{"compound": "gaseous SnH(NMe2)2", "system": "name: bis(dimethylamido)hydridotin", "method": "PBE0-D3(BJ)//ωB97X-D3(BJ)", "remark": "not checked against measurements", "ionisation energy (vertical) [eV]": 6.75, "adiabatic ionization energy [eV]": 6.35, "vertical EA [eV]": 1.19, "adiabatic electron affinity (AEA) [eV]": 1.92, "vertical electron detachment energy of the anion [eV]": 2.22}
{"compound": "InGaZnO₄ quenched into the amorphous state at 270 K ps⁻¹", "system": "Zn atom (bonded to 4 O; 3.07 Å from the defect) at interstitial H (charge +1; as a hydroxyl; nearest metals Zn at 2.3 Å, In at 2.5 Å, Zn at 2.8 Å, In at 2.9 Å and Zn at 3.1 Å)", "method": "LAK on r²SCAN geometries", "remark": "such values missed their lab check; a learned potential made the glass", "⁶⁷Zn NQCC (C_Q) [MHz]": -20.8}
{"compound": "cubic GaAs", "system": "Ge_Ga, charge state +1", "method": "DFT (PBEsol)", "Ge–As distance to the 4 nearest As neighbors [Å]": 2.47, "stretching force constant between germanium and each of its 4 nearest arsenic atoms [eV/Å²]": 6.1}
{"compound": "vapor-phase SiH₂ insertion into a bond of RhCl₃ producing Rh(SiH₂Cl)Cl₂", "method": "PW6B95-D3(BJ)//ωB97X-D3(BJ)", "remark": "the same calculation in ωB97M-V missed its lab check on activation energies; a ground state's spin is unsure", "singlet TS enthalpy at 298 K with respect to the isolated reactants (step 2 of 2) [kJ mol⁻¹]": -407.2}